First-principles data

[r2SCAN on r2SCAN+rVV10 geometries] amorphous phase of HfSiO4, reaction Si-O + NH3 → Si-NH2 + H-O of one molecule with one Si-O bond, at a typical Si–O–Si linkage of 138°, breaking bond 1.62 Å, target Si bonded to 4 O, leaving O to 2 Si (remark: not checked against measurements; a learned potential made the glass; other bonds change too; the search is unsure in glasses with a metal): ΔE(free molecule + empty glass → pre-reaction complex) = 0.13 eV
[r2SCAN] interstitial O near the interface of orthorhombic Hf0.5Zr0.5O2(100) on amorphous SiO2, 1.2 Å into the amorphous SiO2 from interface 1, bonded to 1 O + 1 Si at charge +2, bonded to 1 Hf + 1 Si at charge -2 (remark: one site in one model; includes a wider rearrangement of the stack; the defect moves or rebonds away from this site; its depth differs with its charge; the same calculation in HSE06 missed its lab check): disproportionation energy U_eff for 2 D^q → D^(q+1) + D^(q−1), q = +1 = 1.08 eV, disproportionation energy U_eff for 2 D^q → D^(q+1) + D^(q−1), q = 0 = 0.78 eV
[B3LYP-D4/C-PCM] second transition state in the aqueous oxidation of the Si-C bond of Si(OH)2F-CH2SiH3 (a cluster model of SiC or SiCO) by H2O2 with F⁻, 3 further explicit waters, etchant at 1 mol/L, its parts already together, multistep oxidation; at this point: C-O forms, Si-C breaks, O-O breaks and H transfer: Si-C bond distance (bond to the leaving group) = 2.066 angstrom, imaginary frequency (absolute value) = 630 cm^-1
[r2SCAN] bixbyite In2O3 (space group #206), Mg_In, 6-fold O-coordinated In site, mean distance 2.19 Å, total magnetic moment 1 μB for q = 0 and 0 μB for q = -1, metastable configuration for q = -1 (remark: the same atoms are lower as another defect): mass-weighted displacement ΔQ between charge states 0 and -1 = 1.99 amu^½ Å, largest single-atom relaxation between charge states 0 and -1 = 0.17 angstrom
[r2SCAN] anatase (TiO2), Sn_Ti, μ_tot(q = +1) = 1 μB, μ_tot(q = 0) = 0 μB (remark: one charge would lose its carrier to a band; such barriers missed their lab check, and real ones can be far lower): classical electron capture barrier at charge +1 from the configuration coordinate diagram = 0.54 eV
[transition-state theory on rev-vdW-DF2//r2SCAN+rVV10] H-covered GaN(000-1), reaction GeH4(g) + H* → GeH3* + H2(g) (exchange with a surface group; the molecule's Ge atom gives one of its own H atoms to the leaving group, and takes the surface's) at a surface N atom, H on three top atoms in four, 1.05 nm² cell (remark: not checked against measurements; a lower path may exist): log10(rate/s⁻¹) per free site from the gas at 1 Torr, 700 °C = -4.5, log10(rate/s⁻¹) per free site from the gas at 1 Torr, 900 °C = -2.3, log10(rate/s⁻¹) per free site from the gas at 1 Torr, 1100 °C = -0.8, log10 of the rate constant in s⁻¹ from an intermediate at 700 °C = 0.1, log10 of the rate constant in s⁻¹ from an intermediate at 900 °C = 2.5, log10 of the rate constant in s⁻¹ from an intermediate at 1100 °C = 4.3
[RPBE//r2SCAN+rVV10] initially unpassivated, dimerized silicon (100) in the buckled p(2×2) structure, after adsorbing 1.7 iodine atoms per nm², reaction 1/2 I2(g) → I(surface), periodic surface cell, 1.18 nm² in area (remark: r2SCAN+rVV10 missed its lab check on metals): average ΔE of reaction over the coverage range from zero to the present coverage = -1.55 eV
[transition-state theory with Eckart tunneling on r2SCAN-D4//ωB97X-D3(BJ)] the gas-phase reaction MoH2Cp2 + cyclo[NHSiH2NHSiH2] → MoH(cyclo[NSiH2NHSiH2])Cp2 + H2, second reactant: a molecular model of a silazane ring of two Si; surface modeled: silicon nitride (remark: not checked against measurements; a structure keeps a stray imaginary mode): decadic logarithm of the reaction rate constant in cm³ per molecule per second at 100 °C in the high-pressure limit = -44.5, decadic logarithm of the reaction rate constant in cm³ per molecule per second at 200 °C in the high-pressure limit = -38.3, decadic logarithm of the reaction rate constant in cm³ per molecule per second at 300 °C in the high-pressure limit = -34.2, decadic logarithm of the reaction rate constant in cm³ per molecule per second at 400 °C in the high-pressure limit = -31.3